{"formula": "gas-phase EI fragmentation HO2 + e⁻ → [O2]⁺ + H + 2e⁻", "case": "parent molecule: hydroperoxyl radical", "xc": "CCSD(T)//ωB97X-D3(BJ)", "remark": "not checked against measurements", "thermochemical threshold energy at 0 K [eV]": 14.08}
{"formula": "aqueous cleavage of the Hf-O bond of Hf(OH)3-OZr(OH)3 (a cluster model of doped or mixed HfO2) by F⁻", "case": "3 additional explicit waters, etchant concentration 1 mol/L, via initial coordination of the entering group to the metal", "xc": "ωB97M-V/C-PCM//B3LYP-D4", "remark": "this method missed its lab check; includes the metal's uptake of water; the metal may hold too few waters; forms with a further bridge, which can be much lower, were left out", "Gibbs energy of the product complex relative to the separated reactants (25 °C) [kJ/mol]": -126.3}
{"formula": "amorphous InGaZnO_x (In/Ga/Zn molar ratio 1/3/6)", "case": "Zn atom (neighbours O at 1.85, 1.86 and 1.98 Å; nearest metal Zn at 2.73 Å; 2.29 Å from the defect) at an O vacancy (charge +1; the missing O was bonded to 1 Ga and 2 Zn; nearest metals Zn at 1.7 Å, Ga at 1.7 Å, Zn at 2.3 Å, Zn at 2.6 Å and Ga at 3.3 Å)", "xc": "HSE06 on r2SCAN geometries", "remark": "a learned potential made the glass; this form is never the stable one in HSE06", "net s spin on the atom (in its PAW sphere) [electrons]": -0.001, "net p spin on the atom (in its PAW sphere) [electrons]": 0.000, "net d spin on the atom (in its PAW sphere) [electrons]": 0.004}
{"formula": "a single Co adatom on Rh(100)", "xc": "transition-state theory on PBEsol with r2SCAN+rVV10's prefactor", "remark": "the same calculation in r2SCAN+rVV10 missed its lab check on barriers; the prefactor is assumed, and may be tenfold off", "rate per path of exchange with a surface atom (25 °C) [s⁻¹]": 5.8e-09, "rate per path of exchange with a surface atom (100 °C) [s⁻¹]": 8.8e-05, "rate per path of exchange with a surface atom (250 °C) [s⁻¹]": 5.2, "rate per path of exchange with a surface atom (400 °C) [s⁻¹]": 2300}
{"formula": "hydrogen-terminated Si(110) surface", "case": "reaction SiH3CH3(g) + H* → SiH2CH3* + H2(g) (exchange with a surface group; the molecule's Si atom gives one of its own H atoms to the leaving group, and takes the surface's) at a surface Si atom, 1.25 nm² surface cell", "xc": "rev-vdW-DF2//r2SCAN+rVV10", "remark": "not checked against measurements", "adsorption energy before reaction (negative if bound) [eV]": -0.23, "reaction energy (from the separated reactants to the separated products) [eV]": -0.11, "reaction energy (from the separated reactants to the adsorbed products, before desorption) [eV]": -0.17, "desorption energy of the gaseous product [eV]": 0.05}
{"formula": "pristine TiN(100)", "case": "surface Ti atom (bonded to 5 N, and to N of the adsorbate; 0.1 Å below the adsorbate-free surface's top heavy atom) beside intact adsorbed Zr(NMe2)4, adsorbed at a surface density of 0.86 × 10¹⁴ per cm²", "xc": "r2SCAN ΔSCF on r2SCAN+rVV10 geometries", "remark": "its lab check passed, but had no case like this", "core-level Ti 2p3/2 binding-energy shift (relative to the substrate's own line) [eV]": -0.09, "initial-state part of the Ti 2p3/2 shift (relative to the substrate's own line) [eV]": -0.12, "final-state (screening) part of the Ti 2p3/2 shift (relative to the substrate's own line) [eV]": 0.03}
{"formula": "α-cristobalite SiO2(101) surface with 4.9 single silanol groups per nm²", "case": "Hf atom (in C2H8HfInO3; bonded to 3 O, and to 2 O of the surface) of the adsorbed product of the step Hf-O-H* + InMe3 → Hf-O-InMe2* + CH4 (earlier: HfCl4 binds at O-H and loses Cl as HCl, then H2O replaces the grafted group's Cl with OH, releasing HCl (three times)), adsorbed at a surface density of 0.61 × 10¹⁴ per cm²", "xc": "r2SCAN ΔSCF on r2SCAN+rVV10 geometries", "remark": "not checked against measurements; the product may have lower forms; less sure for a transition metal in a compound", "core-level Hf 4f7/2 binding-energy shift (relative to Hf bonded to 4 Cl in gaseous HfCl4) [eV]": -1.79, "initial-state part of the Hf 4f7/2 shift (relative to Hf bonded to 4 Cl in gaseous HfCl4) [eV]": -1.45, "final-state (screening) part of the Hf 4f7/2 shift (relative to Hf bonded to 4 Cl in gaseous HfCl4) [eV]": -0.34}
{"formula": "titanium trialuminide (TiAl3)", "sg": "I4/mmm, no. 139", "case": "glide by [100] on the (010) slip plane, interplanar spacing 1.91 Å at the slip plane", "xc": "DFT (r2SCAN)", "slip vector length [Å]": 3.825}